Simulation summary

According to LDA, ordered Si₁.₅Ge₀.₅C (space group C222₁, no. 20) (remark: doubtful: the gap is so narrow that the bands may be inverted) has a hole mass (harmonic mean over directions) of 0.370 m_e.
According to PBE+D3(BJ), ordered Ga₀.₈Al₀.₂P (space group I-4m2, no. 119) has a hole mass (harmonic mean over directions) of 0.237 m_e.
According to PBEsol, Li₃GaAlInO₆ (space group Cm, no. 8) has a hole mass (harmonic mean over directions) of 1.206 m_e and an energy of mixing from Li3GaAl2O6 and Li3GaIn2O6 in the C2/m structure of 21.60 meV/atom.
At the vdW-DF level, Li₈Ge₂SO₇ (space group Pm, no. 6) (remark: doubtful) shows a hole mass (harmonic mean over directions) of 1.880 m_e.
According to PBE, ScInO3 (space group Pna21) (remark: doubtful) has a hole mass (harmonic mean over directions) of 2.108 m_e.
According to PBEsol, ordered SrHf₀.₅Ti₀.₅O₃ (space group I4/m, no. 87) (remark: doubtful) has a hole mass (harmonic mean over directions) of 1.843 m_e.
At the PBE level, ordered In₀.₂₅Al₀.₂₅Ga₀.₅P (space group Cm, no. 8) shows a hole mass (harmonic mean over directions) of 0.269 m_e, a highest zone-centre vibration of the computed cell of 413.4 cm⁻¹ and an energy of mixing from InGa3P4 and InAl3P4 in the Cm structure of 1.580 meV/atom.
At the PBE level, ZrSn₂GeSi₂N₈ (space group Pm, no. 6) (remark: doubtful) shows a hole mass (harmonic mean over directions) of 1.591 m_e.
According to PBEsol, ordered K₀.₅Rb₀.₅Mg₂AsS (space group C222, no. 21) (remark: doubtful) has a hole mass (harmonic mean over directions) of 1.546 m_e.
At the GLLB-SC level, a two-dimensional crystal of ordered InCl₀.₅Br₀.₅ (space group Amm2, no. 38) (2 layers) shows a hole mass (harmonic mean over directions) of 0.271 m_e.
According to LDA, ordered In₀.₂₅Ga₀.₇₅Sb₀.₂₅P₀.₇₅ (space group R3m, no. 160) has a hole mass (harmonic mean over directions) of 0.341 m_e, a shear modulus (Hill average) of 40.74 GPa, a Young's modulus (Hill average) of 103.2 GPa, a highest zone-centre vibration of the computed cell of 336.7 cm⁻¹, an energy of mixing from In4SbP3 and Ga4SbP3 in the P-43m structure of 17.86 meV/atom and a Poisson's ratio (Hill average) of 0.266.
According to optB88-vdW, a two-dimensional crystal of 2H-WTe₂ (space group P6₃/mmc, no. 194) (2 layers) has a hole mass (harmonic mean over directions) of 0.433 m_e.
At the rev-vdW-DF2 level, a two-dimensional crystal of 3R-MoS₂ (1 layer) shows a hole mass (harmonic mean over directions) of 0.585 m_e.
At the PBE level, Al₆P₂As₃Sb (space group Cm, no. 8) shows a hole mass (harmonic mean over directions) of 0.292 m_e.
According to PBE, ordered Al₀.₅In₀.₅GaZnO₄ (space group Pm, no. 6) (remark: doubtful) has a hole mass (harmonic mean over directions) of 1.188 m_e.
At the PBEsol level, LiTaO₃ (space group C2/m, no. 12) (remark: doubtful) shows a hole mass (harmonic mean over directions) of 1.450 m_e.